Computed values

At the r2SCAN+rVV10 level, the (011) surface plane of AgInSeS (space group I212121, No. 24) (terminated by Ag over Se and, on the other side, terminated by S over In) shows a γ_avg of 0.50 J/m2 and an isotropic part of the mean tensile surface stress of 0.1 N/m.

According to r2SCAN with HSE06 band edges, Zr on Y's site in YBi(PO4)2 (space group I-4m2) has a number of unpaired electrons (q = +1) of 0.00, a number of unpaired electrons (q = 0) of 1 and a number of unpaired electrons (q = -1) of 0.00.

According to r2SCAN+rVV10, the (20-1) surface plane of Zr3Te4 (space group C2/m, No. 12) (terminated by Te over Te and Zr) has a mean of the two principal surface stresses (tension positive) of 0.5 N/m.

At the r2SCAN with HSE06 band edges level, Mg on Al's site in GaAl7N8 (space group Cm) (site 2a at 0.09 0 0.67) (remark: further charges may be stable) shows an emission bandwidth at 300 K for electron capture by a center of charge 0 of 0.53 eV.